amorphous GeSe, reaction Ge-Se + HF → Ge-F + H-Se of one molecule with one Ge-Se bond, at one 2.4 Å bond picked as typical, with the attacked Ge bonded to 4 Se, and the leaving Se to 2 Ge at an angle of 98° to the bond, at the transition state | r2SCAN+rVV10 (remark: a learned potential made the glass; the highest of 2 saddles) | Bader charge of the attacked Ge: 1.10 e | Bader charge of the leaving Se: -0.32 e | Bader charge of the molecule's F: -0.76 e | Bader charge of the transferred H: 0.25 e